formula	space group	theory	remark	energy relative to the P4/ncc phase [meV atom⁻¹]
WO3	P-421m, #113	PBE	doubtful: it includes the strain energy of another functional's geometry	-6.32